* BiHBrI (P3m1): rev-vdW-DF2 calculated min. direct gap 0.930 eV